clean silicon (100) surface with buckled Si-Si dimers and p(2×2) periodicity, etch step CF4(g) → CF3 (on 1 Si) + F (on 1 Si) (CF4 breaking its C-F bond), 1.18 nm² supercell | rev-vdW-DF2//r2SCAN+rVV10 (remark: not checked against measurements; a lower path may exist) | intrinsic barrier from the adsorbed state: 1.04 eV | saddle-point energy relative to the separated reactants: 0.88 eV | activation energy of the reverse reaction: 3.56 eV | effective activation energy E_a,eff (largest uphill climb from any state to a later one): 1.04 eV
amorphous Si3N4, surface groups: 4.3 NH2/nm² + 4.3 NH/nm², full inhibitor layer of trimethoxy(phenyl)silane (bound by SiPh(OMe)3 + H* → SiC8H11O2* + CH4O), surface cell area 1.16 nm², 1.7 molecules nm⁻² | r2SCAN+rVV10 (remark: one patch of a glass that a learned potential made; the slab has a lower form; this layer may not form) | mean d_Si-N at the adsorbate-surface interface: 1.69 Å | mean charge of a molecule's largest adsorbed fragment from Bader analysis: 0.76 e | inhibitor-induced change in the dipole moment of the cell, relative to the uninhibited surface, positive if its positive end points away from the surface: 0.05 e Å
the reaction TaCl5* + AlCl2* → TaCl4* + AlCl3* on Al-terminated Al3Ta(110) | optB88-vdW//rev-vdW-DF2 (remark: the same calculation in rev-vdW-DF2 missed its lab check) | reaction barrier referenced to the separately adsorbed reactants: 0.07 eV
Ti at the Σ3 (111)[1-10] symmetric tilt grain boundary (coherent twin) in fcc Cu, substituting for Cu, 6.02 solute atoms per nm² | r2SCAN + Landauer transport (remark: this method missed its lab check on pure metals' clean boundaries; the solute hardly binds there; the solute's site lies off the boundary plane; may not be converged) | RA_doped − RA_clean: 0.801 fΩ m² | resistance–area product (RA): 0.826 fΩ m² | 1 − T̄ (T̄ = mean electron transmission probability): 48.0 % | Landauer conductance per unit area: 0.5808 ×10¹⁵ S/m²
non-crystalline InGaZnO4 formed by cooling at 3 kelvin per picosecond, In atom (neighbours O at 2.05, 2.15, 2.21, 2.23 and 2.56 Å; nearest metal Zn at 3.14 Å; 1.99 Å from the defect) with the most spin in its sphere at an O vacancy (charge +1; the missing O was bonded to 2 In and 1 Zn; nearest metals Zn at 1.9 Å, In at 2.0 Å, In at 2.0 Å, Ga at 3.3 Å and Zn at 3.6 Å) | r2SCAN (remark: a learned potential made the glass; this form is never the stable one in HSE06) | spin-up minus spin-down s-electron count in the atomic PAW sphere: 0.047 electrons | atomic p spin population (PAW sphere): 0.033 electrons | d-orbital spin population in the atom's PAW sphere: 0.007 electrons
amorphous Si2N2O slab bearing NH2 (1.7 nm⁻²), OH (3.4 nm⁻²) and NH (3.4 nm⁻²), reaction O-H* + MoF6 → O-MoF5* + HF, 1.18 nm² supercell, gas pressure 10 Pa | transition-state theory on r2SCAN+rVV10 (remark: not checked against measurements; its edge-sharing tetrahedra may be unusually reactive; one patch of a glass that a learned potential made; the slab has a lower form) | E_a,des of the gaseous product at 250 °C (Arrhenius): 0.55 eV | log10 of the pre-exponential of the product desorption step in s⁻¹ at 250 °C: 15.9 | log10 of the first-order rate constant for desorption of the gaseous product in s⁻¹ at 250 °C: 10.5
substrate-free HfO2 film with a thickness of 5 cation layers, cut parallel to the (101) plane of the polar Pca21 crystal, polar axis ∥ c, adsorbate-free | HSE06 on r2SCAN+rVV10 geometries (remark: not checked against measurements; it may have no barrier to the lower form; only metastable; the k-mesh can miss a band edge) | ionisation energy E_I on the P+ side: 6.05 eV | E_vac − E_VBM at the negative polar surface: 7.31 eV | depth of the conduction band minimum below the vacuum level of the positive polar face: 1.61 eV | electron affinity of the negative polar surface: 2.87 eV | calculated energy gap (counting any surface states): 4.44 eV
H-covered Ru(0001) (1 ML, fcc sites), reaction HfCp(NMe2)3 → C11H22HfN3* + H* (by C-H scission; HfCp(NMe2)3 = (cyclopentadienyl)tris(dimethylamido)hafnium), 1.01 nm² supercell, gas pressure 10 Pa | transition-state theory on rev-vdW-DF2//r2SCAN+rVV10 (remark: this method missed its lab check on sticking probabilities; a lower, reacted state exists; another reaction may be faster; assumes that the H is carried off) | log10 of the net turnover frequency in s⁻¹ at 150 °C, neglecting competing reactions: -5.7 | log10 of the net turnover frequency in s⁻¹ at 250 °C, neglecting competing reactions: -5.1 | log10 of the net turnover frequency in s⁻¹ at 350 °C, neglecting competing reactions: -4.5 | log10 of the net turnover frequency in s⁻¹ at 450 °C, neglecting competing reactions: -4.2
glassy Ga2O3, O atom (bonded to 3 Ga; 3.13 Å from the defect) at interstitial H (charge -1; as a hydroxyl; nearest metals Ga at 2.3 Å, Ga at 2.5 Å, Ga at 2.6 Å, Ga at 2.9 Å and Ga at 3.2 Å) | LAK on r2SCAN geometries (remark: such values missed their lab check; a learned potential made the glass; metals trap two of the electrons, and in HSE06 such forms are almost never as stable as charge +1; includes a lasting rearrangement of the glass) | ¹⁷O NMR quadrupolar coupling parameter C_Q: 5.92 MHz
elementary step *Al(N(CH3)2)3Cl → *Al(N(CH3)2)3 + *Cl over the Al-terminated Al3Ti (110) facet | RPBE//rev-vdW-DF2 (remark: this method puts whole depositions too far uphill) | reaction energy at infinite separation of the adsorbed species: -0.36 eV
CH3NCH adsorbed on the (010) surface of NiSi with mixed Ni/Si termination (lattice parameters b < a < c) | optB88-vdW//rev-vdW-DF2 (remark: the same calculation in rev-vdW-DF2 missed its lab check) | formation energy E_f with respect to gaseous CH4, NH3 and H2: 1.28 eV
an isolated pair of neutral Nb and Re atoms, lowest electronic state found, head-on collision, by centre-of-mass energy | scalar-relativistic CCSD(T) (remark: not checked against measurements; lacks spin-orbit coupling, which matters here; less sure, as one determinant describes the pair poorly) | distance of closest approach at 3 eV: 1.589 Å | distance of closest approach at 10 eV: 1.500 Å | distance of closest approach at 30 eV: 1.357 Å | distance of closest approach at 100 eV: 1.149 Å
centrosymmetric orthorhombic HfO2 (space group Pbcn) with 3.12% of the cations replaced by Si and 1.56% of the O sites left vacant without charge compensation, zero pressure, one Hf31SiO63 SQS | r2SCAN+rVV10 | volume per cation site: 36.05 Å^3
gaseous YCl2(NEtMe), name: dichloro(ethylmethylamido)yttrium | ωB97M-V//ωB97X-D3(BJ) | N 2p weight in the hole orbital created by vertical ionization: 68 % | H 1s weight in the hole orbital created by vertical ionization: 18 % | Y 4d weight in the hole orbital created by vertical ionization: 7 % | rms radius of the orbital vacated by ionization without geometry relaxation: 1.5 Å
surface of monoclinic P21/c Hf0.5Zr0.5O2 cut parallel to the (001) plane, with water at a chemical potential of -1.0 eV from a free molecule's energy at 0 K, lowest termination found | r2SCAN+rVV10 (remark: not checked against measurements) | water coverage: 7.5 H2O per nm²
an isolated pair of neutral Ne and Fe atoms, lowest electronic state found, relative to the separate atoms | scalar-relativistic CCSD(T) (remark: not checked against measurements) | interaction energy ΔE_int at 1.6 Å: 3.114 eV | interaction energy ΔE_int at 1.8 Å: 1.566 eV | interaction energy ΔE_int at 2 Å: 0.914 eV | interaction energy ΔE_int at 2.2 Å: 0.578 eV | interaction energy ΔE_int at 2.4 Å: 0.360 eV | interaction energy ΔE_int at 2.6 Å: 0.218 eV
Si28B24N54C8H10 model of amorphous SiBCN with 8 at.% hydrogen, one Ne atom, deepest energy well in a single cell, centered 2.4 Å from the closest atom of the undisturbed matrix, with a closest contact of 2.42 Å between Ne and H | r2SCAN+rVV10 (remark: not checked against measurements; the glass is a bond-switching model) | E(host + dissolved gas) − E(host) − E(free gas): -0.16 eV | zero-point correction to the dissolution energy: 0.01 eV
amorphous multicomponent oxide with In, Ga and Zn cations in a mole ratio of 3:2:1, O atom (bonded to 1 In and 2 Ga; to 2 In and 2 Ga without the defect; 2.13 Å from the defect) at an O vacancy (charge +2; the missing O was bonded to 2 In and 1 Ga; nearest metals In at 2.2 Å, Ga at 2.3 Å, In at 2.6 Å, In at 3.0 Å and Ga at 3.4 Å) | r2SCAN (remark: not checked against measurements; a learned potential made the glass; without the cell's charged background, about 0.2 eV higher per unit of positive charge; with the core hole its sign may differ) | initial-state oxygen 1s core-electron binding energy minus its mean value in the film without defects: 0.58 eV | initial-state O 1s core-level shift (CLS) from the same atom's binding energy in the pristine structure: 0.15 eV
shorted capacitor of wurtzite Al0.67Sc0.33N (0001) on Pt(111) and under Al(111), 8 cation planes thick, ordered alloy with zigzag chains of the rarer cation, fcc Pt and fcc Al strained to fit the film, abrupt single-domain model, polarized away from the top interface | PBEsol on r2SCAN+rVV10 geometries (remark: not checked against measurements; an electrode reconstructed) | E_z in the film (+z along the out-of-plane polarization): 6.3 MV/cm
P-4m2 Si3Ge doped with 1.5×10²¹ cm⁻³ Bi (12.5% of the Ge sites), non-SOC calculation, ordered alloy host at its undoped r2SCAN lattice constants, periodic neutral impurity array | r2SCAN (remark: not checked against measurements) | energy of the conduction valley at 0.33 of the way from Γ to Z relative to the band edge (undoped host): 0.189 eV | change on doping in the energy of the conduction valley at 0.33 of the way from Γ to Z relative to the band edge: 0.202 eV
SiMe4 adsorbed on Ir(111), with a quarter layer of O in fcc hollows (2×2), adsorbed without dissociation, 0.98/nm² | r2SCAN+rVV10 | shortest bond from adsorbate H to surface Ir: 1.95 Å | largest change in carbon-hydrogen bond length on adsorption: 0.041 Å | largest change in silicon-carbon bond length on adsorption: 0.033 Å
OH-terminated amorphous TiO2 (4.1 OH nm⁻²), reaction C4H12NSi* + H2 → C4H13NSi + H* at a full inhibitor layer of bis(dimethylamino)dimethylsilane (bound by SiMe2(NMe2)2 + H* → SiC4H12N* + C2H7N; 2.0 per nm²), surface cell area 1.46 nm² | HSE06-D3(BJ)//r2SCAN+rVV10 (remark: r2SCAN+rVV10 missed its lab check on layers' densities and losses; one patch of a glass that a learned potential made) | reaction energy from the separated reactants to the adsorbed products: 0.79 eV | reaction energy to the fully separated products, referenced to the separated reactants: 2.12 eV | desorption energy E_des of the gas-phase product: 1.33 eV
gas-phase reaction TiEt4 → TiEt3 + Et | ωB97M(2)//PBE0-D3(BJ) | ΔH_diss(298 K) of the bond: 255.9 kJ/mol
loss of one O atom from adsorbed CH3O to the W(110) surface, leaving CH3* and O* | optB88-vdW//rev-vdW-DF2 (remark: not checked against measurements) | reaction energy at infinite separation of the adsorbed species: -1.54 eV